Calculated properties

formula & case & functional & closest approach of the molecule's Cl to any surface Zr atom [Å] & closest approach of the molecule's Mo to any surface O atom [Å] & height of the precursor Mo atom above the topmost heavy atom of the undisturbed layer [Å] & net charge of the adsorbed molecule by Bader charge analysis [e] \\
\hline
hydroxylated (-111) surface of monoclinic ZrO$_2$, with 4.5 bridging OH groups per nm² & MoCl5 adsorbed on a full inhibitor layer of ethanol (bound by EtOH + OH* → C2H5O* + H2O; 4.5 per nm²), less one molecule per cell,, 1.33 nm² supercell & r2SCAN+rVV10 & 2.89 & 1.98 & -0.4 & -0.30 \\